Calculations on electrons as charge carriers in NbSbF$_{10}$ in P$\bar{1}$ with HSE06 + SOC (remark: The electrons are so heavy that they may hop rather than move in bands, which the calculation assumes) yield a maximum power factor divided by relaxation time at 300 K of 2.4 ×10¹⁰ W/(m K² s), a maximum power factor divided by relaxation time at 600 K of 1.5 ×10¹⁰ W/(m K² s) and a maximum power factor divided by relaxation time at 900 K of 1.1 ×10¹⁰ W/(m K² s).